First-principles data

AlMe2(OiPr) adsorbed on Ge(100)-(2×1), with one Cl on each dimer atom, coverage 0.78 per nm², intact by r²SCAN+rVV10 (remark: at best metastable, as a reacted form is lower in r2SCAN+rVV10) => d_min(Al_ads···Cl_surf), nonbonded 2.93 angstrom